[DFT-r2SCAN] LiIO4 (P21/c): total magnetic moment per atom = 0.00 μB per atom
[DFT-HSE06] ZrMgLi2O4 (I-4m2): calculated direct gap E_g^dir = 4.93 eV
[DFT-HSE06] Bi2Sn3I6 (R-3m): calculated direct gap E_g^dir = 0.60 eV
[HSEsol] Cs3Sb2I6Cl3 (C2/c): calculated direct gap E_g^dir = 2.26 eV, D_calc = 4.45 g/cc, energy relative to competing phases = 12 meV atom⁻¹
[DFT-r2SCAN] HfBeB (P63/mmc): compression modulus = 188 GPa
[DFT-PBE] SnCo5Fe2Mn2 (R-3m): D_calc = 8.50 g/cc, energy relative to competing phases = 3 meV atom⁻¹, energy of cohesion = 4.65 eV/atom, density of states at the Fermi energy = 0.19 per eV per atom
[DFT-r2SCAN] Zn2NI (Pnma): D_calc = 5.69 g/cc, energy relative to competing phases = -57 meV atom⁻¹, energy of cohesion = 2.59 eV/atom
[DFT-PBE] AgRuF8 (P4/nmm): largest local moment = 1.08 μ_B, net magnetization = 0.12 T, abs(P(E_F)) = 90 %, magnetic energy difference ΔE = E_other − E_FM (lowest-energy other order) = 0.0 meV per magnetic atom
[DFT-r2SCAN] InPt2Y (P6_3/mmc): compression modulus = 135 GPa
[DFT-PBE] SnBaF6 (R-3): mean atomic volume = 15.8 Å³ per atom
[DFT-r2SCAN] CaPtC4N4 (P4/mmm): mean atomic volume = 17.4 Å³ per atom
[DFT-r2SCAN] Zn2Mn2KAs3 (R-3m): mean atomic volume = 21.9 Å³ per atom
[r2SCAN+U with independent particles and HSE06's gap, at 589 nm] MnTiB2O6 (R-3), gap: HSE06, wavelength: 589, thickness: 500: index of refraction at λ = 589 nm (if hν is below the direct bandgap) = 2.10, optical birefringence at λ = 589 nm (provided ħω is below the direct bandgap) = 0.067
[DFT-r2SCAN] CaCuO2 (P4/mmm): total magnetic moment per atom = 0.00 μB per atom
[r2SCAN+U fit to orders, Monte Carlo] Fe2UO6 (P42/mnm), transition: Néel: T_N (fit to magnetic configurations) = 276 K
[DFT-r2SCAN] scheelite-type MoEuO4: D_calc = 6.22 g/cc, energy relative to competing phases = -124 meV atom⁻¹, energy of cohesion = 5.97 eV/atom, density of states at the Fermi energy = 0.23 per eV per atom